Computed values

Task: estimate the MACE-MPA-0 (machine-learned potential) result for SrMgO4 in C2.
Answer: lowest optical phonon at the zone centre (negative if imaginary) 128.3 cm⁻¹

Task: estimate the GGA-PBEsol result for intermetallic LiYAuGa in F-43m.
Answer: lowest optical phonon at the zone centre (negative if imaginary) 124.5 cm⁻¹ and birefringence (extraordinary less ordinary index) 0.000

Q: What does LDA give for the tin zirconium chloride SnZrCl6 in R-3?
A: The electron effective mass is 0.62 electron masses.

Task: estimate the GGA-PBEsol result for SrSnWO6 in P312 (remark: without LO-TO splitting).
Answer: highest zone-center phonon 764 cm⁻¹

Q: What does LDA give for Mo2WSe2Te4 in P3m1 (-1% biaxial strain in the (0001) plane)?
A: The volume is 22.8 Å³ per atom.

Q: What does SevenNet-l3i5 (machine-learned potential) give for the platinum nickel silicide Pt2NiSi6 in P-3m1?
A: The lowest optical phonon at the zone centre (negative if imaginary) is 41.12 cm⁻¹.

Task: estimate the r²SCAN result for the scandium tin tantalum oxide ScSn2TaO6 in Amm2.
Answer: transverse speed of sound in a polycrystal 2.482 km/s and elastic Debye temperature 344.6 K

Q: What does LDA give for BiSbAs2 in R3m (-1% uniaxial strain along [1-100])?
A: The volume is 26.6 Å³ per atom.

Q: What does HSE give for intermetallic BaHg2 in Imma (remark: without LO-TO splitting)?
A: The highest zone-center phonon is 97 cm⁻¹.

Q: What does r²SCAN give for the scandium titanium telluride Sc2TiTe4 in Cmmm?
A: The formation energy is -1.22 eV per atom.

Q: What does GGA-PBEsol give for MoTiSi2C4 in P3m1 (remark: without LO-TO splitting)?
A: The highest zone-center phonon is 758 cm⁻¹.

Task: estimate the GGA-PBEsol result for intermetallic PdNi2Ga in P4/mmm.
Answer: density of states within about 0.2 eV of the Fermi level 0.910 states/eV per atom, mean Fermi velocity 2.563 10⁵ m/s, spin polarisation near the Fermi level -41.59 % and largest spin moment on one atom 0.342 μB

Q: What does r²SCAN give for NbRuSi2 in P4/nmm?
A: The lowest optical phonon at the zone centre (negative if imaginary) is 117.7 cm⁻¹.

Q: What does HSE give for the lead cadmium tin sulfide Pb2CdSn3S6 in C2/m?
A: The formation energy is -0.47 eV per atom.

Task: estimate the AM05 result for intermetallic Pd6CuAu2Zn3 in Cmmm.
Answer: density of states within about 0.4 eV of the Fermi level 0.306 states/eV per atom

Q: What does PBEsol+SOC give for the indium iron fluoride InFeF6 in P-1?
A: The magnetic moment is 0.00 μB per atom.